formula & space group & theory & result \\
\hline
HfVSi & P4/nmm & DFT (r2SCAN) & magnetization M 0.00 Bohr magnetons per atom \\
CsGeF₃ & R3m & hybrid DFT (HSE06) & average volume per atom 22.7 A^3/atom \\